RPBE predicts that a single N atom adsorbed on Ni(111) has a shortest distance to an Ni atom at the transition state of the lowest-barrier hop of 1.73 angstrom, a height above the topmost atom of the clean surface at the saddle point of the lowest-barrier hop of 0.93 angstrom, an atoms-in-molecules (AIM) charge at the saddle point of the minimum-barrier hop of -0.87 e and a Hirshfeld spin moment (absolute value) of the diffusing adatom at the top of the lowest hopping barrier of 0.01 μ_B.